Computed values

r2SCAN+U gives BaFeF6 [R-3m] a logarithmic volume derivative of the magnetic moment of 0.07 and a bulk modulus of 58.3 GPa.

r²SCAN predicts that ordered V3W0.5Mo0.5 [Amm2, orthorhombic] has a logarithmic volume derivative of the magnetic moment of 9.55 and a bulk modulus of 189 GPa.